Calculated properties

crystal, system, method, remark, result
the reaction CH3CH(CH3)O* → CH3C(CH3)O* + H* on Mo(110), -, harmonic transition-state theory on optB88-vdW//rev-vdW-DF2, the same calculation in rev-vdW-DF2 missed its lab check on barriers, "log10 of the forward rate constant in s⁻¹ (200 °C) 4.9; log10 of the forward rate constant in s⁻¹ (300 °C) 6.3; log10 of the forward rate constant in s⁻¹ (400 °C) 7.3; log10 of the backward rate constant in s⁻¹ (300 °C, per site at unit coverages) 5.8"
RuCl2(CO)2* → RuCl2(CO)* + CO* on Ru(0001) precovered with 9.8 O atoms/nm², 1.02 nm² of surface per periodic cell, harmonic transition-state theory on rev-vdW-DF2, "this method missed its lab check on clean surfaces' barriers; the barrier may be too high, as the path starts above the reactants' lowest state", log10 of the forward rate constant in s⁻¹ (200 °C) 2.7; log10 of the forward rate constant in s⁻¹ (300 °C) 4.5; log10 of the forward rate constant in s⁻¹ (400 °C) 5.8